Simulation summary

crystal	case	method	remark	result
a-InGaZnO₄ (cooling rate 270 K/ps)	Ga atom (neighbours O at 1.87, 1.90, 1.94 and 2.04 Å; H at 1.70 Å; nearest metal Ga at 3.04 Å; 1.7 Å from the defect) at an O vacancy holding two H (charge 0; as two H on metals; the missing O was bonded to 2 In and 2 Ga; nearest metals Ga at 1.8 Å, In at 2.1 Å, Ga at 2.4 Å, In at 2.5 Å and In at 3.6 Å)	r2SCAN meta-GGA	such values missed their lab check; a learned potential made the glass	C_Q(⁷¹Ga) 14.6 MHz; quadrupole asymmetry parameter η 0.61
bare AlN(10-10)	band of the umbrella of CH3 bonded to N (mixed with the antisymmetric deformation of CH3 bonded to N; antisymmetric deformation of CH3 bonded to Si; the higher in wavenumber of 2 such; one mode per cell) at the reacting site after the step SiMe3(NMe2) → SiMe3* + NMe2*, 0.9 nm² cell	DFT (PBEsol)	not checked against measurements; the product may have lower forms	IR intensity per cell with the field normal to the surface 1.5 km/mol